RbSrRuO$_3$ (space group C2/m) / r2SCAN with spin–orbit coupling / ruthenium orbital moment m$_{orb}$ for the [0.02 0.01 1] spin direction: -0.028 μ_B / ruthenium orbital moment m$_{orb}$ for the [1 0.77 0.41] spin direction: 0.102 μ_B
orthorhombic Al$_2$Mo$_3$O$_{12}$, holes / HSE06 / maximum S²σ/τ at room temperature: 7.3 ×10¹⁰ W/(m K² s) / maximum S²σ/τ at 600 K: 11 ×10¹⁰ W/(m K² s)
Mg$_6$NiCrO$_8$ (space group P4/mmm) / r²SCAN / Curie–Weiss θ: 412 K
ordered Hf$_{0.5}$Zr$_{0.5}$Fe (space group P4/mmm) / r²SCAN / mean spins by Hirshfeld partitioning (Fe): 1.18 μB
RbGaH$_2$ (space group Pnma), temp. 300 K / r²SCAN / percent 4-phonon contribution to τ⁻¹ of heat-carrying phonons: 10 / percentage contribution of tunneling to thermal conductivity: 7
BaCaGa (space group C2/m) / r²SCAN / DOS(E$_F$): 0.54 per eV per atom
BaMg$_2$Bi$_2$ (0001) (P$\bar{3}$m1) covered by BAs (110) (F$\bar{4}$3m) / r2SCAN+rVV10 with HSE06 band edges (remark: this method missed its lab check) / valence band lineup (BAs measured from BaMg$_2$Bi$_2$): -0.61 eV
Cu$_2$AgAu$_2$ (space group P4/mbm) / r²SCAN / principal component of the electric field gradient at the gold site: 13.8 ×10²¹ V/m² / asymmetry parameter of the electric field gradient at Au: 0.99 / magnitude of the Au quadrupole coupling constant: 182 MHz / highest Au NQR frequency: 105 MHz
NiV$_3$O$_8$ (space group P1) / r2SCAN+U / square root of the per-axis mean-square displacement (MSD) of Ni at 0 K: 0.039 Å / square root of the per-axis mean-square displacement (MSD) of V at 0 K: 0.038 Å / square root of the per-axis mean-square displacement (MSD) of O at 0 K: 0.057 Å
Bi$_2$Ge$_3$Te$_6$ (space group R$\bar{3}$m), n-type carriers / r2SCAN with spin–orbit coupling (remark: The undoped crystal's own electrons and holes change the coefficient by 10 μV/K or more up to 10¹⁹ per cm³ at 300 K, up to 10¹⁹ at 600 K and up to 10²⁰ at 900 K, and the second set's often at heavier doping and lower temperature too. Those values, of which some even have their sign reversed, hang on the gap, and on giving electrons and holes the same relaxation time. r2SCAN usually makes a gap too narrow. HSE06 gives these bands a gap of 0.19 eV) / thermopower S with 1e+18 carriers/cm³ at 900 K: 105 μV/K / thermopower S with 1e+19 carriers/cm³ at 900 K: 84 μV/K
Ca$_2$Au$_2$In (space group P4/mbm) / r²SCAN / magnitude of the Au quadrupole coupling constant: 328 MHz / highest Au NQR frequency: 167 MHz
CaNiOs$_2$O$_8$ (space group Cmmm) / r2SCAN+U / principal component of the electric field gradient at the osmium site: 17.3 ×10²¹ V/m² / asymmetry parameter of the electric field gradient at Os: 0.19 / magnitude of the Os quadrupole coupling constant: 361 MHz / highest Os NQR frequency: 181 MHz
Na$_2$In$_2$IrO$_6$ (space group C2/m), Mössbauer hyperfine parameters of 193Ir / r²SCAN / quadrupole splitting ΔE$_Q$ of Ir: -5.18 mm/s / principal component of the electric field gradient at the iridium site: -32.6 ×10²¹ V/m² / asymmetry parameter of the electric field gradient at Ir: 0.44
PO$_2$F (space group P2$_1$2$_1$2$_1$) / r2SCAN+rVV10 / RMS atomic displacement (F, a axis, 298 K): 0.138 Å / rms displacement u$_{rms}$ of F along [010] at T = 298 K: 0.114 Å / F c-axis RMS displacement at 298 K: 0.162 Å
Rb2PdBi2 (space group Cmcm) / r2SCAN+rVV10 shifted to the HSE06 gap / photon energy at which the direct absorption coefficient reaches 10 μm⁻¹: 1.29 eV
Nd3FeGaS7 (space group P63) / r²SCAN / largest spin-wave velocity: 16 km s⁻¹